DFT results

Within GW (G₀W₀@r²SCAN), K2NaH2F (Cm) is found to have a calculated energy band gap of 6.17 eV.